mBEEF run on Cd1 N2 Sn1 [I4₁/amd, #141] finished: density of states N(E) averaged over approximately EF ± 0.2 eV = 0.054 states/eV per atom
LDA run on Hf1 O4 V1 [I4̄m2, #119] finished: density of states N(E) averaged over approximately EF ± 0.2 eV = 0.575 states/eV per atom, spin polarization near EF = 88.60 %, largest atomic spin magnetic moment = 0.904 Bohr magnetons
GGA-PBEsol run on Hf1 In1 Pd2 [P4/mmm, #123], +0.75% [100] uniaxial strain finished: density of states N(E) averaged over approximately EF ± 0.2 eV = 0.509 states/eV per atom, average Fermi velocity = 4.076 10⁵ m/s, strain energy per atom = 0.283 meV atom⁻¹, uniaxial stress σ (positive in tension) = 0.593 GPa
r²SCAN run on Mo3 Si2 V3 [R32, #155], sheared by +3.6% between the [11̄00] and [0001] axes finished: density of states N(E) averaged over approximately EF ± 0.2 eV = 0.389 states/eV per atom, strain energy per atom = 7.955 meV atom⁻¹, shearing stress (τ) = 5.236 GPa
r²SCAN run on Co1 Ge1 Pt1 Si1 [Pm, #6], constrained to the PtPdGeSi lattice finished: density of states N(E) averaged over approximately EF ± 0.2 eV = 0.304 states/eV per atom
v2-sregTM run on Co1 Fe1 Ni1 [P3m1, #156], constrained to the RuCoNi lattice finished: density of states N(E) averaged over approximately EF ± 0.2 eV = 1.071 states/eV per atom, spin polarization near EF = -71.50 %, largest atomic spin magnetic moment = 2.693 Bohr magnetons
AM05 run on La1 Mg2 Si2 [P4/mmm, #123] finished: density of states N(E) averaged over approximately EF ± 0.2 eV = 0.339 states/eV per atom
GGA-PBEsol run on Sc2AuGa3 [P3m1] finished: density of states N(E) averaged over approximately EF ± 0.2 eV = 0.286 states/eV per atom
r²SCAN run on As1 Au1 C2 Ti4 [P6̄m2, #187], +4.5% strain along [112̄0], no Poisson relaxation finished: density of states N(E) averaged over approximately EF ± 0.2 eV = 0.696 states/eV per atom, strain energy per atom = 20.60 meV atom⁻¹, uniaxial stress σ (positive in tension) = 10.61 GPa
r²SCAN run on Ti4WN5 [I4/mmm] finished: density of states N(E) averaged over approximately EF ± 0.2 eV = 0.439 states/eV per atom
r²SCAN run on Ag4 Li1 [Immm, #71] finished: density of states N(E) averaged over approximately EF ± 0.2 eV = 0.253 states/eV per atom, GH = 22.49 GPa, E_VRH = 61.70 GPa, isotropic Poisson ratio (VRH) = 0.371, longitudinal acoustic velocity (polycrystalline average) = 3.563 km s⁻¹, aggregate shear-wave velocity VS = 1.611 km s⁻¹
r²SCAN run on Ir1 La1 Pd1 Sb2 [P4/nmm, #129], -3% [001] uniaxial strain finished: density of states N(E) averaged over approximately EF ± 0.2 eV = 0.404 states/eV per atom, strain energy per atom = 6.159 meV atom⁻¹, uniaxial stress σ (positive in tension) = -2.549 GPa